First-principles data

1. hexagonal Sc2O2Se in P6_3/mmc, (10-10)-oriented surface: HSE06, with the vacuum from r2SCAN depth of the HSE06 conduction band minimum below the vacuum level 3.48 eV, HSE06 ionisation potential (IP) 5.66 eV